Simulation summary

Compound	Space group	System	Method	Remark	Result
Hf6FeGe2	#157	neutral native hafnium interstitial (Hf(i)), 27-atom cell, from the pure elements	r2SCAN+SOC	doubtful: it includes the strain energy of another functional's geometry	defect formation energy 3.5 eV
Fe3Pt2	I4/mmm	(101) surface, 7.9 Å film	TM	-	net moment 2.0 μB/atom
Ti2VGe6	#21	neutral germanium monovacancy (v(Ge)) (next to 5 Ge, 4 Ti and 1 V), 36-atom cell	DFT (LDA)	-	density of states within about 0.4 eV of the Fermi level 0.538 states/eV per atom
ordered Hf2.5Zr1.5N	#15	neutral zirconium monovacancy (V(Zr)) (13-fold site), 40-atom cell, from the pure elements	mBEEF	doubtful: it includes the strain energy of another functional's geometry	defect formation energy 2.8 eV